Simulation summary

In3PAs2 [I-4m2, #119] by GFN1-xTB (tight binding) (remark: without LO-TO splitting) → highest-frequency Γ mode without LO–TO splitting 331 1/cm
TiSc3N4 [Pm-3m, #221], +3% strain along [111], no Poisson relaxation by r²SCAN → density of electronic states g(E) within roughly 0.2 eV on either side of the Fermi level 0.170 states/eV per atom, strain-induced change in total energy 14.18 meV per atom, uniaxial stress (tension positive) 13.81 GPa
NbTi2ZrN4 [Cmmm, #65] by PET-MAD-S 1.6 (machine-learned potential) → lowest zone-centre optic mode frequency (negative when imaginary) -162.1 1/cm
SnSi3O8 [Immm] by r2SCAN+D3(BJ)-ATM → reciprocal of the direction-averaged inverse hole effective mass 1.343 m0, Voigt–Reuss–Hill shear modulus 163.4 GPa, polycrystalline Young's modulus (Hill) 409.7 GPa, Poisson's ratio ν_H in the Hill approximation 0.254, longitudinal sound speed in the polycrystalline material 9.761 km/s
Be3Cd3SSe5 [P3m1, #156] by PET-OMAD-S (machine-learned potential) (remark: without LO-TO splitting) → highest-frequency Γ mode without LO–TO splitting 586 1/cm
MoHfO4 [Pc, #7] by GGA-PBE → calculated bandgap energy 0.00 eV
AuInK6S4 [R-3, #148] by GGA-PBEsol → atomic volume 33.1 Å³ per atom
Ge3C [P63mc] by GGA-PBE (remark: without LO-TO splitting) → highest-frequency Γ mode without LO–TO splitting 599 1/cm
ReV2TaS8 [P2/m, #10], fixed TaW2ReS8 cell by r2SCAN+rVV10 → calculated bandgap energy 0.00 eV
In2PbP2 [Cmcm], +1.6% uniaxial strain along [100] by GGA-PBEsol (remark: doubtful: the k-mesh, or the interpolation on it, may be too coarse) → density of electronic states g(E) within roughly 0.2 eV on either side of the Fermi level 0.316 states/eV per atom
FeCo2 [I4/mmm] by EAM (force field) → atomic volume 11.3 Å³ per atom
Ti2ZrPb3O9 [Pmm2, #25] by GGA-PBEsol → calculated bandgap energy 2.02 eV